{"formula": "clean wurtzite ZnO(10-10) surface", "case": "recoil ejection of O from the surface, kick along the outward normal to the O atom, which has 4 O-Zn bonds to the surface and lies 0.99 Å below the highest atom, 1.34 nm² cell at 0 K", "xc": "DFT (r2SCAN)", "remark": "on a coarse k-mesh that may miss the band edges", "calculated band-gap energy of the slab before the impulse is applied [eV]": 1.25}